Simulation summary

Compound	Space group	System	Method	Remark	Calculated energy gap [eV]	experimental value
CdCsLiSe₂	I-4m2, #119	-	DFT-HSE06	-	2.7	-
Ag₈IIn₇MnSe₃Te₁₂	P1, #1	-	DFT-HSE06	-	1.1	-
B₂C₂Sr	I4/mcm, #140	-	DFT-r2SCAN	-	0.2	-
Hf₂LiN₃	C2/m, #12	-	DFT-HSE06	-	1.5	-
CuGePSe	Pca2₁, #29	-	DFT-HSE06	-	1.0	-
HfLi₂Nb₆O₁₁	P-3m1, #164	-	r²SCAN0	-	1.9	-
Ba₂₅F₅₄Pb	Imm2, #44	-	DFT-HSE06	-	4.1	-
Al₆P₄Se₈SiZn₃	P2, #3	-	DFT-r2SCAN	-	2.3	-
ordered MgHf₀.₂₅Ti₀.₇₅N₂	P2/m, #10	-	an optimally tuned hybrid with spin-orbit coupling	-	1.3	-
ordered Ba₀.₅Ca₀.₅O₂	P-1, #2	spin-paired calculation	PBE0	-	5.7	-
ZrTiMo2O10	P-1	-	DFT-HSE06	-	3.4	-
Ca2ErTaO6	Pc	-	DFT-HSE06	4f levels left out	6.2	-
ZnGeAs2	Pmc21	-	DFT-HSE06	-	0.4	ZnGeAs2 (I-42d): band gap = 1.15 eV
CdTe	Pnnm, #58	-	DFT-HSE06	-	1.6	CdTe (zincblende, F-43m): band gap = 1.56 eV (300 K)
Mg2CdSe3	Cc	-	HSEsol	-	2.8	-
La6TeO12	R-3	-	DFT-HSE06	-	4.6	-
CuO₂Tm	Pnnm, #58	-	DFT-r2SCAN	4f levels left out	2.4	-
Ba₄Hf₂O₁₁Sc₂	P4/mmm, #123	-	DFT-HSE06	-	3.2	-
Mg2SiO4	Fd-3m	-	DFT-r2SCAN	-	6.0	Mg2SiO4 (forsterite, Pnma): band gap = 8.4 eV (single crystal)
H₂OZn₂	I-4m2, #119	-	an optimally tuned hybrid with spin-orbit coupling	-	4.2	-
Cs₂LiO₄P	Cmc2₁, #36	-	DFT-HSE06	-	6.3	-
ordered In₀.₅Ga₀.₅Te	P-3m1, #164	-	DFT-HSE06	-	0.9	-
Cu3ScS3	R-3	-	DFT-HSE06	-	1.9	Cu3ScS3 (trigonal, P-3): band gap = 1.86 eV (thermal gap from conductivity)
Ag₃₁CuO₃₂S₈Te₈	P1, #1	-	r²SCANh	-	1.7	-